DFT results

Within MACE-MPA-0+D3(BJ) (machine-learned potential), AgCl₃Li₂ (space group Immm) (+1.6% biaxial strain in the (100) plane) is found to have an E(ε) − E(0) of 2.011 meV per atom and an average in-plane stress (tensile positive) of 1.081 GPa. Within PET-OMat-S (machine-learned potential), Mo₅N₈W₃ (space group Cm) (+1% uniaxial strain along [001]) is found to have an E(ε) − E(0) of -0.144 meV per atom and a uniaxial stress (tension positive) of 6.710 GPa. Within PET-MAD-S 1.6 (machine-learned potential), CsCl-type AlRu (+1.5% biaxial strain in the (111) plane, other dimensions held) is found to have an E(ε) − E(0) of 8.527 meV per atom and an average in-plane stress (tensile positive) of 6.628 GPa. In2GaPAs2 (space group P3m1) (+3% uniaxial strain along [0001], other dimensions held) was studied in SevenNet-l3i5 (machine-learned potential), where its E(ε) − E(0) equals 7.264 meV per atom and its uniaxial stress (tension positive) equals 2.843 GPa. Within PET-MAD-S 1.6+D3(BJ) (machine-learned potential), O₄Rb₂W (space group C2/m) (+2.25% biaxial strain in the (001) plane, other dimensions held) is found to have an E(ε) − E(0) of 4.258 meV per atom and an average in-plane stress (tensile positive) of 1.416 GPa. Within GFN1-xTB (tight binding), Al₂As₃Ga (space group Imm2) (+3% biaxial strain in the (001) plane) is found to have an E(ε) − E(0) of 9.124 meV per atom and an average in-plane stress (tensile positive) of 2.074 GPa. Within rigid-ion Morse (force field), karrooite (MgTi2O5) (space group Cmcm) (+2% biaxial strain in the (001) plane) is found to have an E(ε) − E(0) of 9.520 meV per atom and an average in-plane stress (tensile positive) of 6.329 GPa. Ca3Hf3Al2C2 (space group P-4m2) (+1% uniaxial strain along [110], other dimensions held) was studied in MACE-MPA-0 (machine-learned potential), where its E(ε) − E(0) equals 1.086 meV per atom and its uniaxial stress (tension positive) equals 1.695 GPa. Within PBEsol, C₂CsLuO₆ (space group C2/c) (-2% uniaxial strain along [100]) is found to have an E(ε) − E(0) of 0.789 meV per atom and a uniaxial stress (tension positive) of -0.683 GPa. Within rev-vdW-DF2, MoSe₂TaTe₂ (space group P6̄m2) (+3.6% biaxial strain in the (0001) plane, other dimensions held) (remark: doubtful) is found to have an E(ε) − E(0) of 22.67 meV per atom. Ge₃Pb₂Sn (space group I4̄m2) (+3% uniaxial strain along [100]) was studied in PET-MAD-S 1.6 (machine-learned potential), where its E(ε) − E(0) equals 4.782 meV per atom and its uniaxial stress (tension positive) equals 1.715 GPa. LiNa₃S₄ (space group P3m1) (+2% biaxial strain in the (0001) plane, other dimensions held) was studied in PBEsol+D3(BJ), where its E(ε) − E(0) equals 4.443 meV per atom and its average in-plane stress (tensile positive) equals 1.700 GPa. MgO₃Zn₂ (space group I4̄m2) (-0.5% biaxial strain in the (100) plane) was studied in PBE, where its E(ε) − E(0) equals 0.401 meV per atom and its average in-plane stress (tensile positive) equals -1.060 GPa. Within LDA, AsIn₄N₃ (space group P4̄3m) (+2.25% uniaxial strain along [111]) is found to have an E(ε) − E(0) of 3.839 meV per atom and a uniaxial stress (tension positive) of 3.153 GPa. Within PBE, BrCl₂CsPb (space group P4/mmm) (+1.5% uniaxial strain along [001]) is found to have an E(ε) − E(0) of 1.013 meV per atom, a uniaxial stress (tension positive) of 0.591 GPa and a hole effective mass (harmonic mean over directions) of 0.199 m0. SnSi2O6 (space group C2/c) (+1% biaxial strain in the (100) plane, other dimensions held) was studied in SevenNet-0 (machine-learned potential), where its E(ε) − E(0) equals 1.909 meV per atom and its average in-plane stress (tensile positive) equals 2.397 GPa.